In3GaSe2S2 in P3m1, -1.5% biaxial strain in the (0001) plane | PET-OMAD-S+D3(BJ) (machine-learned potential) | energy relative to the unstrained cell: 3.472 meV/atom | mean in-plane stress, positive in tension: -1.504 GPa
O2 Si1 in I4_1/amd, No. 141 | GGA-PBEsol | formation energy: -2.8 eV/atom; vs experiment: O2 Si1 (α-quartz, P3121): formation enthalpy = -911 kJ/mol, or -3.15 eV/atom (298 K)
ordered Hf2.5Zr2.5Pt3 in Amm2, No. 38, (001)-plane biaxial strain: +1.5% | r²SCAN | lattice constant a: 5.414 Å | lattice constant b: 14.46 Å | lattice constant c: 8.088 Å | density: 13.21 g/cm³ | mean distance to the nearest neighbour: 2.769 Å | shortest distance from Zr to its first shell of neighbours: 2.705 Å
Bi1 Nb1 O6 Pb2 in Pmm2, No. 25 | vdW-DF-cx | mean electron effective mass: 0.53 m_e
Al1 Zn1 in Fd-3m, No. 227 | rev-vdW-DF2 | mean Fermi velocity: 13.57 10⁵ m/s
ordered In0.5Ga0.5S, two-dimensional crystal, lattice fixed to that of InGaSe2 | PBE+D3(BJ) (remark: doubtful) | electron affinity: 5.2 eV
Bi1 Nb1 O6 Sr2 in Amm2, No. 38 | GGA-PBEsol | hole mass (harmonic mean over directions): 1.643 m_e
BaSrTi2O6 in Cm | GGA-PBE | volume: 13 Å³/atom